DFT results

With r2SCAN+rVV10, we obtain for Na<sub>2</sub>SnAs<sub>2</sub>Se<sub>6</sub> (P-3) an energy separation between the two highest valence bands of 0.31 eV.

With r²SCAN, we obtain for KTa3O6(TeO3)2 (Pbcm) an energy separation between the two highest valence bands of 0.00 eV.

Calculations on Cs<sub>8</sub>As<sub>2</sub>Te (Immm) with r2SCAN+rVV10 yield an energy separation between the two highest valence bands of 0.00 eV.

Calculations on RbAgI<sub>4</sub> (C2/m) with r2SCAN+rVV10 yield an energy separation between the two highest valence bands of 0.00 eV.

With r²SCAN, we obtain for K<sub>2</sub>TlAlO<sub>4</sub> (I-4) an energy separation between the two highest valence bands of 0.11 eV.

Calculations on Cs<sub>5</sub>RbCl<sub>6</sub> (C2/m) with r2SCAN+rVV10 yield an energy separation between the two highest valence bands of 0.00 eV.

With r²SCAN, we obtain for RbAg<sub>2</sub>VO<sub>4</sub> (I-42m) an energy separation between the two highest valence bands of 0.57 eV.

Calculations on TlLaSiSe4 (P21) with r2SCAN+rVV10 yield an energy separation between the two highest valence bands of 0.02 eV.

With r²SCAN, we obtain for KV<sub>2</sub>AsO<sub>8</sub> (C2/m) an energy separation between the two highest valence bands of 0.31 eV.

Calculations on SrBi<sub>2</sub>ZrO<sub>6</sub> (R3) with r²SCAN yield an energy separation between the two highest valence bands of 0.20 eV.

Calculations on Ag<sub>3</sub>In<sub>3</sub>SnS<sub>8</sub> (R-3m) with r²SCAN yield an energy separation between the two highest valence bands of 0.00 eV.

Calculations on NaCl-type CsBr with r2SCAN+rVV10 yield an energy separation between the two highest valence bands of 0.00 eV.